DFT results

We ran ωB97M-V/SMD//B3LYP-D4 on the third transition state in the aqueous cleavage of the Sb-O bond of Sb(OH)2-OSb(OH)2 (a cluster model of the native oxide of a III-V compound of Sb) by F⁻ (3 further explicit waters, etchant at 1 mol/L, associative path; at this point: H transfer) and found that its Sb-O Wiberg bond order (bond to the leaving group) is 0.19, its intrinsic atomic orbital charge on the central Sb is 1.57 e and its intrinsic atomic orbital charge on the leaving O is -0.88 e.